Ti4Cu3CaO12 in No. 204, bands: r2scan by constrained RPA (on r2SCAN's bands without spin) → constrained-RPA on-site interaction U for the frontier d manifold 2.2 eV, U/W (cRPA, frontier d bands) 2.63, ratio of the intersite electron-transfer energy cost to the hopping-induced orbital broadening 3.43